Computed values

## rhombohedral Al2As5Ga5P2 [R3m, no. 160]
DFT-r2SCAN results
remark: doubtful: it includes the strain energy of another functional's geometry
formation enthalpy: -0.5 eV atom⁻¹

## cubic H3MnNa [Pm-3m, no. 221], -0.75% biaxial strain parallel to (111)
DFT-PBEsol results
remark: not the ground state
net spin moment: 0.0 μB per atom

## tetragonal CuScSe4Zn2 [I-42m, no. 121], -3% biaxial (001) strain at constant perpendicular cell length
DFT-PBEsol results
calculated E_g^dir: 1.620 eV

## orthorhombic Al2Cr2Ga11Nb3 [Cmmm, no. 65]
DFT-PBE results
largest local spin magnetic moment μ_spin: 2.270 Bohr magnetons

## YScAlN3 [Imm2]
DFT-PBEsol results
remark: doubtful
effective mass of electrons: 0.28 m_0

## tetragonal As2BiGa3 [I-4m2, no. 119], in the unit cell of Ga3As2Sb
PBE0 results
remark: doubtful: the run may have ended in a false, metastable or unconverged electronic or spin state
calculated E_gap: 0.0 eV

## fcc La
DFT-r2SCAN results
bulk modulus: 22 GPa
experiment: bulk modulus 24.8 GPa (fcc)

## Na2CO3 [P63/mmc]
HSE06@PBE results
calculated E_g^dir: 5.178 eV